tetragonal TlNaO2 (I4_1/amd), (101) surface plane, 8.5 Å thick film | DFT (PBEsol) | CBM depth below vacuum: 3.68 eV
ZrTl2Br6, slab model of the (001) surface, film thickness ~12 Å, plane indexed on the ordered lattice, I replacing the outermost Br atoms | DFT-LDA | CBM depth below vacuum: 4.11 eV
orthorhombic Si2CGe (Fmm2), (100) surface plane, 7.0 Å thick film | DFT-LDA | CBM depth below vacuum: 4.40 eV
tetragonal InMg2NaSe4 (I-42m), (100) surface plane, 9.4 Å thick film | HSE06 hybrid DFT | CBM depth below vacuum: 3.89 eV
monoclinic NiMnLa2O6 (P2_1/c), (010) surface plane, 5.4 Å thick film | r²SCAN+rVV10 | CBM depth below vacuum: 4.67 eV
tetragonal Cd4AsSe2I (I-42m), (100) surface plane, 12.4 Å thick film | r2SCAN meta-GGA | CBM depth below vacuum: 3.87 eV
tetragonal AlTlPo2 (I4/mcm), (100) surface plane, 8.6 Å thick film | DFT-LDA | CBM depth below vacuum: 4.68 eV
LiMgH3 (R-3), (11-20) surface, 5.0 Å film | rMGGAC | CBM depth below vacuum: 1.80 eV